Calculated properties

## W (110), bare, ZrCl4 adsorbed on a full inhibitor layer of butanethiol (bound by BuSH → C4H9S* + ½ H2; 6.1 per nm²), 1.48 nm² cell
r2SCAN+rVV10 results
closest approach of the molecule's Zr to any inhibitor H atom: 2.96 Å
h(Zr) of the precursor above the uppermost heavy atom of the unperturbed layer: 3.6 Å
net charge of the adsorbed molecule by Bader charge analysis: -0.17 e

## amorphous SiO2 with 4.1 OH per nm², dicarbonyl(cyclopentadienyl)(ethyl)ruthenium adsorbed on a full inhibitor layer of acetic acid (bound by AcOH + OH* → C2H3O2* + H2O; 3.4 per nm²), less one molecule per cell,, 1.45 nm² cell
transition-state theory on r2SCAN+rVV10 results
remark: not checked against measurements; one patch of a glass that a learned potential made; the slab has a lower form; with estimated vibrations
Arrhenius activation energy Ea,des for desorption of the intact molecule, T = 250 °C: 0.63 eV
log10(ν_des / s⁻¹) for desorption of the intact molecule at 250 °C: 17.9
log10 of the molecular desorption rate constant in s⁻¹ at 150 °C: 10.4
log10 of the molecular desorption rate constant in s⁻¹ at 250 °C: 11.8
log10 of the molecular desorption rate constant in s⁻¹ at 350 °C: 12.8

## amorphous HfO2 with 6.7 OH per nm², tetrakis(dimethylamido)hafnium adsorbed on a full inhibitor layer of p-toluidine (bound by toluidine + OH* → C7H8N* + H2O; 4.2 per nm²), 1.19 nm² cell, gas at 10 Pa
transition-state theory on optB88-vdW//r2SCAN+rVV10 results
remark: not checked against measurements; one patch of a glass that a learned potential made; with estimated vibrations
log10 of the equilibrium fractional coverage by the intact molecule at 250 °C, ignoring reactions: -7.3

## clean (100) surface of TiN, reaction [C6H6N]* + TiBr4 → Br* + [C6H6N]TiBr3 at a full inhibitor layer of aniline (bound by aniline → C6H6N* + ½ H2; 4.5 per nm²), 1.78 nm² cell, gas at 10 Pa
transition-state theory on optB88-vdW//r2SCAN+rVV10 results
remark: not checked against measurements; other bonds change too; with estimated vibrations
log10 of the site-normalized net reaction rate in s⁻¹ at 250 °C, with competing channels neglected: -17.4
log10 of the site-normalized net reaction rate in s⁻¹ at 400 °C, with competing channels neglected: -13.8
log10 of the site-normalized net reaction rate in s⁻¹ at 550 °C, with competing channels neglected: -11.4

## Ru (0001), bare, reaction Hf(NMe2)4 → Hf(NMe2)3* + NMe2* (Hf(NMe2)4 = tetrakis(dimethylamido)hafnium) at a full inhibitor layer of phenol (bound by phenol → C6H5O* + ½ H2; 2.5 per nm²), less one molecule per cell,, 1.57 nm² cell, gas at 10 Pa
transition-state theory on optB88-vdW//r2SCAN+rVV10 results
remark: not checked against measurements; the inhibitors move aside, over an unknown barrier; with estimated vibrations
log10 of the forward rate constant from the adsorbed state (s⁻¹) at 250 °C: 0.1